| Crystal | Space group | Theory | Directionally averaged Drude plasma energy [eV] |
|---|---|---|---|
| NiPrGe | Pnma, No. 62 | r2SCAN, from the Fermi surface | 2.79 |